Calculated properties

PBE0-D3(BJ)/SMD//B3LYP-D4 predicts that the aqueous oxidation of the Si-P bond of SiH2(OH)-PH2 (a cluster model of phosphorus-doped silicon) by H2SO5 (+3 explicit H2O, [preassociated etchant] = 1 M, stepwise oxidation) (remark: this method missed its lab check; the change with temperature is unreliable; B3LYP-D4 and ωB97M-V disagree, so the saddle may be misplaced) has a log10 of the Eyring rate constant per bond (s⁻¹) at 80 °C and 1 M preassociated etchant of 1.8 and a log10 of the Eyring rate constant per bond (s⁻¹) at 130 °C and 1 M preassociated etchant of 2.1.

r²SCAN-D4/SMD//B3LYP-D4 gives the breaking of the Ga-N bond in a cluster model of GaN, GaCl2(H2O)-NHGa(OH)2(H2O), on reaction with H3PO4 in the aqueous phase (1 M etchant, 3 more waters treated explicitly, bond from the metal to the incoming group forms first) (remark: this method missed its lab check; the change with temperature is unreliable; the metal has fewer neighbors than in many solids, so may react far more easily than its film; the metal may hold too few waters; ωB97M-V's barriers on metals are below measured ones; forms with a further bridge, which can be much lower, were left out) a log10 of the pseudo-first-order Eyring rate constant per bond in s⁻¹ at 80 °C and 1 mol/L etchant of 4.1 and a log10 of the pseudo-first-order Eyring rate constant per bond in s⁻¹ at 160 °C and 1 mol/L etchant of 5.6.

ωB97M-V/C-PCM//B3LYP-D4 gives the aqueous cleavage of the Si-O bond of Si(C(CH3)3)(OH)2-OSiH3 (a cluster model of a low-k film or a silane's monolayer) by HF2⁻ (3 further explicit waters, etchant at 1 mol/L, associative path) (remark: this method missed its lab check; the change with temperature is unreliable) a log10 of the pseudo-first-order Eyring rate constant per bond in s⁻¹ at 80 °C and 1 mol/L etchant of 0.8.

PBE0-D3(BJ)/SMD//B3LYP-D4 gives the aqueous cleavage of the Si-B bond of SiH2(OH)-BH3⁻ (a cluster model of boron-doped silicon) by NH2O⁻ (3 further explicit waters, etchant at 1 mol/L, direct path with no adduct) (remark: this method missed its lab check; the change with temperature is unreliable; continuum solvation is poor at so high a charge) a log10 of the pseudo-first-order Eyring rate constant per bond in s⁻¹ at 80 °C and 1 mol/L etchant of -6.0.